{"compound": "O-covered Ir(111) (0.25 ML, fcc sites, 2×2)", "system": "O atom (bonded to C and Ti) of intact adsorbed Ti(OMe)4, coverage 0.98 per nm²", "method": "r2SCAN+rVV10", "remark": "a bond of the surface opens", "bond length d(O-C) [Å]": 1.41, "bond length d(O-Ti) [Å]": 1.80, "height relative to the topmost heavy atom of the surface before adsorption [Å]": 3.2}
{"compound": "hydroxylated m-HfO2(001) slab with 7.6 bridge-bonded OH per nm² of surface", "system": "O atom (bonded to C, and to Hf of the surface) of intact adsorbed acetic acid, coverage 0.95 per nm²", "method": "r2SCAN+rVV10", "remark": "at best metastable, as a reacted form is lower", "bond length d(O-C) [Å]": 1.24, "O–Hf(surf) bond length [Å]": 2.29, "height relative to the topmost heavy atom of the surface before adsorption [Å]": 0.9}
{"compound": "hydroxylated (001) surface of anatase TiO2 with 4.7 terminal OH groups per nm²", "system": "O atom (in C12H21O2Ti; bonded to C and Ti; accepting an H bond from O; one of 2 alike) of the adsorbed product of the step O-H* + Ti(C5Me5)(OMe)3 → O-Ti(C5Me5)(OMe)2* + MeOH, coverage 0.78 per nm²", "method": "r2SCAN+rVV10", "remark": "the real surface's full reconstruction is left out; the product may have lower forms", "bond length d(O-C) [Å]": 1.41, "bond length d(O-Ti) [Å]": 1.85, "d(H···A) of the H-bond accepted from O [Å]": 2.09, "height relative to the topmost heavy atom of the surface before adsorption [Å]": 1.9}
{"compound": "hydroxylated (111)-oriented slab of bixbyite Y2O3 with 3.1 bridged OH groups per nm²", "system": "O atom (in C2H5O; bonded to C, and to Y of the surface; accepting 2 H bonds from O) of reacted EtOH (split into C2H5O (on Y) and H (on O)), coverage 0.52 per nm²", "method": "r2SCAN+rVV10", "remark": "other products may be lower", "bond length d(O-C) [Å]": 1.38, "O–Y(surf) bond length [Å]": 2.19, "closest H···acceptor contact distance in hydrogen bonds received from O–H groups [Å]": 2.04, "height relative to the topmost heavy atom of the surface before adsorption [Å]": 0.7}
{"compound": "(101) surface of α-cristobalite SiO2 with a single-silanol density of 4.9 nm⁻²", "system": "O atom (in a molecule with no bond to the surface; bonded to C; one of 6 alike) of intact adsorbed dicobalt hexacarbonyl tert-butylacetylene, coverage 0.61 per nm²", "method": "r2SCAN+rVV10", "bond length d(O-C) [Å]": 1.14, "height relative to the topmost heavy atom of the surface before adsorption [Å]": 6.0}
{"compound": "uncovered (111) face of aluminum", "system": "O atom (bonded to C, and to Al of the surface) of intact adsorbed HCOOH, coverage 0.91 per nm²", "method": "r2SCAN+rVV10", "bond length d(O-C) [Å]": 1.36, "O–Al(surf) bond length [Å]": 1.80, "height relative to the topmost heavy atom of the surface before adsorption [Å]": 1.9}
{"compound": "amorphous Al2O3 with 7.2 OH groups/nm²", "system": "O atom (bonded to C and Hf, and to Al of the surface) of intact adsorbed Hf(OtBu)4, coverage 0.45 per nm²", "method": "r2SCAN+rVV10", "remark": "one small patch, and a learned potential made the glass; the surface is metastable, as it has a lower form; partly dissociated, with a bond stretched by over 18%; a bond of the surface opens", "bond length d(O-C) [Å]": 1.45, "bond length d(O-Hf) [Å]": 2.33, "O–Al(surf) bond length [Å]": 1.83, "height relative to the topmost heavy atom of the surface before adsorption [Å]": 0.1}
{"compound": "uncovered (110) face of tantalum", "system": "O atom (bonded to C, and to 3 Ta of the surface) of intact adsorbed HCOOH, coverage 0.81 per nm²", "method": "r2SCAN+rVV10", "bond length d(O-C) [Å]": 1.41, "shortest O–Ta bond length to the surface [Å]": 2.13, "d_max(O–Ta) to the surface [Å]": 2.41, "height relative to the topmost heavy atom of the surface before adsorption [Å]": 1.4}
{"compound": "Ru(0001)-(2×2) with 0.25 ML of O in hcp sites", "system": "O atom (bonded to C and Hf; one of 2 alike) of intact adsorbed Hf(OtBu)4, coverage 0.57 per nm²", "method": "r2SCAN+rVV10", "remark": "a bond of the surface opens", "bond length d(O-C) [Å]": 1.42, "bond length d(O-Hf) [Å]": 1.93, "height relative to the topmost heavy atom of the surface before adsorption [Å]": 2.6}
{"compound": "hydroxylated m-ZrO2(-111) slab with 4.5 bridge-bonded OH per nm² of surface", "system": "O atom (bonded to C; accepting an H bond from O; one of 5 alike) of intact adsorbed dicobalt hexacarbonyl tert-butylacetylene, coverage 0.75 per nm²", "method": "r2SCAN+rVV10", "remark": "at best metastable, as a reacted form is lower", "bond length d(O-C) [Å]": 1.15, "d(H···A) of the H-bond accepted from O [Å]": 2.17, "height relative to the topmost heavy atom of the surface before adsorption [Å]": 1.6}